{"compound": "monoclinic Ag2Ga5Al5", "space_group": "C2/m, #12", "method": "r²SCAN", "n(Al 3p) per atom summed over filled states": 2.0, "EF-referenced center of mass of the occupied Al 3p partial DOS [eV]": -4.50}